Calculated properties

According to HSE06 without dispersion (on r2SCAN+rVV10's structures), Al₄Cr₅Se₁₂ (P2/m, monoclinic) (scheme: MBD-FI, parts: layers) has a HSE06 exfoliation energy without dispersion correction of -1.7 meV Å⁻². According to HSE06 without dispersion (on r2SCAN+D4's structures), CdF2·2H2O (I-4m2) (scheme: MBD-FI, parts: layers) has a HSE06 exfoliation energy without dispersion correction of 74.7 meV Å⁻².